Calculated properties

formula  space group  case  theory  remark  diffusion activation energy at constant vacancy concentration [eV]
HfN (hafnium nitride)  No. 225  cadmium diffusion via vacancies, on Hf's site, paired with a vacancy of Hf  PBEsol on r2SCAN geometries  the same calculation in r2SCAN missed its lab check  4.33
Ir-Al compound IrAl  No. 221  magnesium diffusion via vacancies, on Al's site, paired with a vacancy of Al  PBEsol on r2SCAN geometries  the same calculation in r2SCAN missed its lab check  2.78